DFT results

According to r2SCAN, CdAl6B10 (space group P-6m2, hexagonal) has a ρ of 3.82 g/cm^3, a cohesion energy of 4.97 eV per atom and a density of states at the Fermi level of 0.138 per eV per atom.
At the r2SCAN level, the (101) face of Ta2Ru2SnTe (space group I-42d, tetragonal) shows a surface energy per unit area of 2.1 J m⁻².